crystal & symmetry & system & lab value & method & result \\
\hline
cubic Cd$_{3}$HgTe$_{4}$ & P-43m, #215 & - & - & GAM & frequency of the lowest Γ-point optical mode (negative values denote imaginary frequencies) 27.34 cm^-1 \\
rhombohedral MgZnO$_{2}$ & R3m, #160 & +3.6% isotropic strain within the (10-10) plane & Mg0.5Zn0.5O (alloy): band gap = 4.5 eV (film, metastable solid solution) & evGW0@r²SCAN & calculated E$_{gap}$ 3.70 eV \\
monoclinic Ba$_{2}$CaMgC$_{4}$O$_{12}$ & Pm, #6 & - & - & SevenNet-l3i5+D3(BJ) (machine-learned potential) & formation energy -2.26 eV per atom \\
hexagonal gadolinium oxide & P-3m1, #164 & strained +2.25% in shear between [1-100] and [0001] & - & DFT-r2SCAN & frequency of the lowest Γ-point optical mode (negative values denote imaginary frequencies) 103.5 cm^-1 \\